Calculated properties

CuInP₂S₆-type monolayer of CuAlP₂S₆, relaxed from a polar start, dipole pointing up by r²SCAN+rVV10 (remark: not checked against measurements; another form is lower than the polar one) → thickness between its outer atomic planes 3.21 Å, out-of-plane 2D polarization (positive upward) 5.67 pC/m, electrostatic potential step (vacuum above minus below) 0.640 V
monolayer HfOCl₂ in the NbOI₂ structure, relaxed from a polar start by r²SCAN+rVV10 (remark: not checked against measurements; it has no polar well; another form is lower than the polar one) → thickness between its outer atomic planes 3.49 Å